Computed values

At the r2SCAN-L level, tetragonal Na2TeCl4I2 [I4/m] shows a V/N of 32.3 A^3/atom. According to LDA, Mo2Al [P-3m1] has a formation enthalpy of -0.15 eV/atom. At the HSE06 level, tetragonal Au3Zn [P4/mmm] shows a formation enthalpy of -0.14 eV/atom. At the r2SCAN+SOC level, orthorhombic TiTaAl4 [Amm2] shows a formation enthalpy of -0.38 eV/atom.